According to rev-vdW-DF2, tetragonal InAcTeSe in I-4m2, no. 119 has a calculated VBM–CBM gap of 0.43 eV. At the r2SCAN level, tetragonal Cs$_{2}$IF in P4/nmm, no. 129 shows a calculated VBM–CBM gap of 4.64 eV. At the r²SCAN+U level, orthorhombic Mn$_{2}$SiO$_{5}$ in Pnnm, no. 58 shows a calculated VBM–CBM gap of 1.37 eV. According to DD-r²SCANH, aragonite calcium carbonate in Pnma, no. 62 has a calculated VBM–CBM gap of 8.56 eV. At the HSE06 level, monoclinic Zn$_{2}$TeS in Cm, no. 8 shows a calculated VBM–CBM gap of 2.11 eV. Measurements on ZnS0.5Te0.5 (alloy) find a band gap of 2.36 eV. At the r2SCAN level, BaCa2O3 in P2/m shows a calculated VBM–CBM gap of 2.59 eV. According to HSE06, rhombohedral lithium zinc scandium sulfide LiZn$_{2}$ScS$_{4}$ in R-3m, no. 166 has a calculated VBM–CBM gap of 2.66 eV. According to r2SCAN, tetragonal zinc zirconium nitride ZnZrN$_{2}$ in I4$_{1}$/amd, no. 141 has a calculated VBM–CBM gap of 1.15 eV.